Calculated properties

| Crystal | Symmetry | System | Theory | Remark | Result |
|---|---|---|---|---|---|
| single Cr adatom at an A step (with a square microfacet) of Cu(111) | - | - | DFT (PBEsol) | the same calculation in r2SCAN+rVV10 missed its lab check on metal adatoms | step-foot adsorption energy, E_ads = E(slab+atom) − E(slab) − E(atom) -3.242 eV |
| Hf_Mo defect in an MIM stack of amorphous Al2O3 between Mo(110) electrodes with an excess of 6.2 O/nm² | - | in the electrode's outer plane at interface 1, at a site bonded to 6 Mo + 3 O, 8.9×10¹³ per cm² | HSE06 hybrid DFT | one site in one model; only its sign was checked against measurements | change in electron barrier height, ΔΦ_B,n (positive = higher EWF) -0.03 eV |
| bixbyite yttria | - | (Hf_Y–Ge_Y) defect complex, charge 0, on the Y site with 6 O at 2.28 Å and the Y site with 6 O at 2.25 to 2.33 Å | r2SCAN meta-GGA | such values missed their lab check | O 1s initial-state CLS (binding-energy scale, perfect-crystal reference) of one atom at a distance of 3.4 Å from the defect centre 0.12 eV; O 1s initial-state CLS (binding-energy scale, perfect-crystal reference) of one atom at a distance of 3.6 Å from the defect centre 0.48 eV; O 1s initial-state CLS (binding-energy scale, perfect-crystal reference) of one atom at a distance of 3.7 Å from the defect centre 0.41 eV; O 1s initial-state CLS (binding-energy scale, perfect-crystal reference) of one atom at a distance of 3.9 Å from the defect centre 0.20 eV |
| rock-salt ZnO co-doped with 25 at.% Na and 25 at.% Al (cation basis) | - | stress-free, one quasi-random Zn24Na12Al12O48 cell | DFT-LDA | the same calculation in r2SCAN+rVV10 missed its lab check | energy difference from the wurtzite phase, E − E_wurtzite -57.5 meV per formula unit |
| Co segregant at the N-terminated Mo(110)/WC-type TaN(0001) coincidence interface | - | one solute atom per 1.05 nm², matched at 15:14 surface cells, rotated by 0.4°, TaN strained by 1.4% and -0.7% | r2SCAN meta-GGA | not checked against measurements; an idealized interface, with no sites tried inside the TaN | segregation energy at the most stable site, relative to a substitutional site in bulk Mo (negative = favorable segregation) -0.34 eV |
| α-quartz SiO2 | P3221 | C on O's site next to interstitial Li, net spin 2 μB at charge +1 and 1 μB at charge 0, in a metastable form at charge 0 | r2SCAN meta-GGA | the pair isn't bound at some charges; such barriers missed their lab check, and real ones can be far lower | classical electron capture barrier at charge +1 from the configuration coordinate diagram 1.45 eV; Marcus electron-capture barrier, q = +1 1.45 eV; classical hole trapping barrier from configuration-coordinate potential energy curves, defect charge 0 before capture 0.41 eV; Marcus barrier height for hole trapping at the defect with charge 0 0.32 eV |
| WCl5 on clean β-Ga2O3(010) | - | coverage 0.73 per nm², reacted: split into WCl4 (on Ga and O) and Cl (on Ga), 1 W-Cl bond opened | RPBE-D3//r2SCAN+rVV10 | not checked against measurements; the surface is metastable, as it has a lower form; other products may be lower | adsorption energy of the reacted state relative to the gas-phase molecule (negative if exothermic) -4.06 eV |
| adatom-bearing Fe(110) | - | reaction Fe(hfac)* → Fe(hfac)(g) at the added Fe atom (originally bonded to 4 Fe), 1.44 nm² cell | rev-vdW-DF2//r2SCAN+rVV10 | not checked against measurements; another spin state is close in energy | desorption energy of the volatile etch product 4.52 eV |
| normal Si-O bond near the interface of a-SiO2 on beta-Ga2O3(-201) | - | 1.7 Å into the amorphous SiO2 from interface 1, total charge 0, reaction: Si-O + H2O → Si-OH + H-O | r2SCAN meta-GGA | one path at one site in one model; the bonds that change differ from those named; not checked against measurements | formation energy of the initial state from the neutral site and gas-phase H2O 0.57 eV; apparent activation energy relative to the separated neutral site and gas-phase H2O 0.64 eV; E_FS relative to neutral site + H2O(g) -0.47 eV |
| monoclinic hafnia | P21/c | (O_i–Ti_Hf) defect complex, charge +1, spin 1/2, about C1 symmetry | r2SCAN on HSE06 geometries | - | summed spin population Σρ(Hf) -0.02 electrons; summed spin population Σρ(O) 1.03 electrons; summed spin population Σρ(Ti) -0.01 electrons |
| amorphous In-Ga-Zn oxide (In:Ga:Zn = 2:1:1) | - | O atom (bonded to 3 In; 3.82 Å from the defect) at an O vacancy (charge 0; the missing O was bonded to 1 In and 2 Ga; nearest metals In at 1.6 Å, Ga at 1.7 Å, Ga at 2.2 Å, Zn at 3.4 Å and Zn at 3.5 Å) | LAK on r2SCAN geometries | such values missed their lab check; a learned potential made the glass | oxygen-17 quadrupolar coupling C_Q 4.04 MHz |
| bare Pd(111) substrate | - | ordered monolayer of the phosphonic acid C10H6F17O3P (R-PO(OH)2 → RPO3H* + ½ H2, R = 1H,1H,2H,2H-perfluorodecyl), 3.81 molecules per nm², 1 per cell | optB88-vdW on rev-vdW-DF2 geometries | this kind of calculation missed its lab check; r2SCAN+rVV10's magnetism here may be an artefact; such changes were mostly too negative; noisy by about 0.05 eV | work function difference (coated minus uncoated) 0.77 eV |
| GaAs (gallium arsenide) | F-43m | substitutional Te on the As site at the As-core vacancy-type Frank partial, Burgers vector 1/3⟨111⟩, line along ⟨110⟩, fault plane (111), lowest core structure found, one defect per 16.0 Å of line | dielectric-dependent r2SCAN hybrid on r2SCAN geometries | the same calculation in r2SCAN missed its lab check in Si; includes the potential of a charged line, which depends on the cell | defect–dislocation binding energy for q = +1, positive for attraction 0.65 eV |
| initially bare Si(111), with adatoms and rest atoms (2×2), after adsorbing 2.0 HCl per nm² | - | 1.53 nm² cell | rev-vdW-DF2//r2SCAN+rVV10 | a rebuilt layer, which a real surface needn't reach; r2SCAN+rVV10 missed its lab check on level shifts | vacuum-level shift ΔE_vac from the unmodified surface, with the slab-interior potential as reference 0.26 eV |
| CoSi (cobalt monosilicide) | P213 | B20 structure, in shear on (001) along [010], other stresses relaxed | r2SCAN meta-GGA | - | τ_true(γ = 16.4%) 16.8 GPa; τ_true(γ = 17.5%) 16.6 GPa; τ_true(γ = 21%) 12.5 GPa |
| TiN (titanium nitride) | Fm-3m | Sb diffusion by exchange with a vacancy, on N's site, paired with a vacancy of N, rich limits set by the pure elements or spontaneous vacancies, ignoring other compounds | r2SCAN meta-GGA | this method missed its lab check; diffusion in real samples may be far faster | Q with thermal equilibrium vacancies (Ti-rich limit) 2.86 eV; Q with thermal equilibrium vacancies (N-rich limit) 5.07 eV |
| MgO (magnesium oxide) | Fm-3m | point defect Pd_Mg, net spin 1 μB at charge +1 and 2 μB at charge 0 | r2SCAN + one-dimensional multiphonon theory with HSE06 coupling | the carrier changes its orbital on the way; from an extrapolated curve; other routes probably dominate; such values missed their lab check badly, and real capture can be far faster | hole capture cross-section σ_p at 300 K via direct multiphonon emission, defect charge q = 0 before capture 1.4e-19 cm² |
| adsorbate-free Ta(110) | - | reaction AlMe3 → AlMe2* + Me* (dissociative adsorption), 1.23 nm² cell | r2SCAN+rVV10 | this method missed its lab check on barriers; a barrierless path may exist; a lower path may exist | activation energy with respect to the adsorbed reactant 0.14 eV; ΔE‡ measured from the infinitely separated reactants -2.00 eV; reverse barrier 0.92 eV |
| Ge–O bond breaking by H3PO4(aq) in the oxide of SiGe modeled as a Ge(OH)3-OSiH3 cluster | - | 2 further explicit waters, etchant at 1 mol/L, associative path | r2SCAN-D4/SMD//B3LYP-D4 | this method missed its lab check; in ωB97M-V/SMD it lies below a neighboring minimum, so is no barrier from that side | Gibbs free energy of the second transition state (H transfer) relative to the separated reactants at 25 °C 23.0 kJ mol⁻¹ |
| SiC (silicon carbide) | P63mc | chlorine replacing carbon at the silicon-core 90° Shockley partial basal dislocation, 4H polytype, Burgers vector 1/3⟨1-100⟩, line along ⟨11-20⟩, glide plane (0001), core structure: glide set, with the single-period reconstruction, one defect per 12.3 Å of line | HSE06 on r2SCAN geometries | not checked against measurements; an electronic state is unsure | stable q (core site, E_F − E_V = E_g/2) 1 e; most stable charge state in the bulk with the Fermi level at mid-gap 3 e; ε(+3/+1) − E_VBM,bulk at the core 1.42 eV; ε(+3/+2) − E_VBM in the bulk 1.85 eV; ε(+2/+1) − E_VBM in the bulk 2.23 eV; ε(+1/0) − E_VBM in the bulk 2.52 eV |
| wurtzite Al0.67Sc0.33N(0001) film sandwiched between Ta-terminated TaN(111) electrodes under short-circuit conditions | - | 8 cation planes thick, ordered alloy with zigzag chains of the rarer cation, rock-salt TaN strained to fit the film, abrupt single-domain model, polarized from bottom to top, with one N moved from the film's outermost layer into the electrode at the bottom interface, one per 55 Å², neutral cell | LDA on r2SCAN+rVV10 geometries | not checked against measurements; the electrode is strained by up to 5.4%; an electrode reconstructed | net energy of relocating that N atom into the electrode 0.92 eV |
| amorphous In-Ga oxide (In:Ga = 1:5) | - | O atom (bonded to 4 Ga at 1.93 to 2.17 Å), defect-free, quenched sample 8 | r2SCAN meta-GGA | such values missed their lab check; a learned potential made the glass | oxygen-17 quadrupolar coupling C_Q -2.84 MHz; asymmetry parameter of the nuclear quadrupole interaction 0.23 |
| amorphous In-Zn mixed oxide with a molar In-to-Zn ratio of 1:3 | - | Zn atom (bonded to 4 O; 3.92 Å from the defect) at an O vacancy with one H 3.2 Å away (charge -1; as H on metal; the missing O was bonded to 4 Zn; the metals nearest to the vacant site are Zn at 1.5 Å, Zn at 1.6 Å, Zn at 2.0 Å, Zn at 2.7 Å and Zn at 3.2 Å) | r2SCAN meta-GGA | not checked against measurements; a learned potential made the glass; it may ionize in a larger cell; metals trap two of the electrons, and in HSE06 such forms are almost never as stable as charge +1; without the cell's charged background, about 0.2 eV higher per unit of positive charge; with the core hole its sign may differ | Zn 1s BE shift (initial state only) vs. mean Zn BE of the defect-free film -0.01 eV; initial-state contribution to the Zn 1s binding energy shift, referenced to the same atom with no defect present -0.16 eV |
| one He atom on free-standing monolayer 1H-MoS2 with a vacancy of one Mo and three of its S neighbours (cut from the upper face) | - | in its physisorption well on the upper side | r2SCAN+rVV10 | the defect has reconstructed, with an atom moved to another site | M_tot (spin) 0.00 μ_B |
| 3-atom nickel nucleus on the clean TiC(100) surface | - | lowest heaped or upright form | r2SCAN+rVV10 | - | min. d(Ni–Ni), intracluster 2.25 Å; nearest-neighbour distance to surface C 1.93 Å; sum of the Bader charges of the cluster atoms 0.17 e; cluster net spin magnetic moment from Hirshfeld analysis 2.5 μ_B; cluster adhesion energy referenced to the unrelaxed gas-phase cluster in its supported shape (positive means bound) 5.22 eV |
| reactant complex of the gas-phase abstraction Mo((CH3)3CN)2(N(CH3)2)2 + OH → Mo((CH3)3CN)2(CH3NCH2)(N(CH3)2) + H2O | - | doublet | ωB97X-D3(BJ) | - | interatomic distance R(C-H) for the bond cleaved during the reaction 1.11 Å; Mayer bond order (MBO) of the C–H bond cleaved during the reaction 0.91; oxygen–hydrogen distance for the bond that the reaction forms 2.73 Å; O-H Mayer bond order (bond formed by the reaction) 0.00 |
| V_O near the a-Y2O3/a-SiO2 interface | - | 5.3 Å into the amorphous Y2O3 from interface 1, at a site bonded to 3 Y, Fermi level at the VBM of amorphous Y2O3, against O2 molecules | r2SCAN meta-GGA | one site in one model; not checked against measurements | ΔE_f, charge state +1 3.11 eV; ΔE_f, charge state 0 6.52 eV |
| β-Si3N4(0001) with respective NH2 and NH surface densities of 6.0 and 6.0 nm⁻² | - | reaction N-H* + Ti(C5Me5)(OMe)3 → N-Ti(C5Me5)(OMe)2* + MeOH (first ligand exchange), 1.50 nm² cell | r2SCAN+rVV10 | - | saddle-point distance R(H···O) of the bond formed in the reaction 1.10 Å; saddle-point distance R(Ti···N) of the bond formed in the reaction 2.17 Å; saddle-point distance R(N···H) of the bond broken in the reaction 1.44 Å; saddle-point distance R(Ti···O) of the bond broken in the reaction 2.24 Å; lower bound on the imaginary frequency of the transition state 558 cm-1 |
| an interstitial H2 molecule in amorphous In2O3 | - | - | HSE06 hybrid DFT | a learned potential made the glass; not checked against measurements | standard deviation across sites next to voids of the minimum single-jump diffusion barrier of H2 (q = 0) 0.33 eV |
| Mo3Si | Pm-3n | Na on Si's site, rich limits set by the pure elements or spontaneous vacancies, ignoring other compounds | RPBE on r2SCAN geometries | not checked against measurements | heat of solution of bulk sodium at the Mo-rich limit 3.54 eV; heat of solution of bulk sodium at the Si-rich limit 4.76 eV |
| gaseous NiHBr | - | name: bromohydridonickel | binary-encounter-Bethe (BEB) theory on G0W0 levels//ωB97X-D3(BJ) | not checked against measurements | total ionisation cross section σ_ion for 12 eV electrons 0.462 Å²; total ionisation cross section σ_ion for 15 eV electrons 1.71 Å²; total ionisation cross section σ_ion for 20 eV electrons 3.56 Å²; total ionisation cross section σ_ion for 30 eV electrons 5.86 Å²; total ionisation cross section σ_ion for 50 eV electrons 7.61 Å²; total ionisation cross section σ_ion for 70 eV electrons 7.95 Å² |
| zinc-blende indium phosphide | F-43m | point defect Nb_In, net spin 0 μB at charge +2 and 1 μB at charge +1 | HSE06 hybrid DFT | such values missed their lab check | full width at half maximum of the emission band at 0 K for electron capture at charge +2 0.15 eV |